Computed values

Formula, Case, Functional, Remark, ¹⁷O quadrupolar coupling constant C_Q [MHz]
"In-Ga-Zn oxide (amorphous, 2:3:1 metal atomic ratio)", "O atom (bonded to 3 In; 3.48 Å from the defect) at interstitial H (charge -1; as H on metal; nearest metals Ga at 1.6 Å, In at 2.2 Å, Ga at 3.0 Å, Zn at 3.0 Å and Ga at 3.3 Å)", LAK on r2SCAN geometries, "such values missed their lab check; a learned potential made the glass; usually not the lowest form at this charge; includes a lasting rearrangement of the glass; the sign means little, as η is near 1", 3.93